Simulation summary

1. Ni2Al2O5 (C2/m): r²SCAN+U density 4.95 g/cm³, energy above competing phases 39 meV/atom
2. SrCaMn2O6 (C222_1): r²SCAN+U largest atomic moment 2.50 μB, lead of parallel spins over the best other order -42.5 meV per magnetic atom
3. Ba2PtO2 (R-3m): HSE06 formation energy -2.00 eV/atom
4. FeBrF2 (P4/nmm): r²SCAN+rVV10 volume 19.2 Å³/atom
5. Mn3Ir8Al5 (Pm-3m): r2SCAN largest atomic moment 3.81 μB, magnetisation 0.00 T, size of the spin polarisation at Fermi level 0.0 %, lead of parallel spins over the best other order -33 meV per magnetic atom
6. K2BaCrAs2 (C2/m): r2SCAN net magnetic moment 0.67 μB/atom
7. RbScHf2O6 (P3m1): G0W0 with spin-orbit coupling theoretical band gap 5.83 eV
8. cesium heptafluorotungstate(VI) (CsWF7) (R3m): PBE0 theoretical least direct gap 7.31 eV, density 4.33 g/cm³, energy above competing phases -84 meV/atom